Calculated properties

formula; system; method; remark; C_Q(¹⁷O) [MHz]
a-In–Ga–Zn–O with cation ratio In:Ga:Zn = 2:1:3; O atom (bonded to 1 In, 1 Ga and 3 Zn at 1.90 to 2.50 Å), defect-free, quenched sample 4; r²SCAN with semicore states; "such values missed their lab check; a learned potential made the glass"; 3.41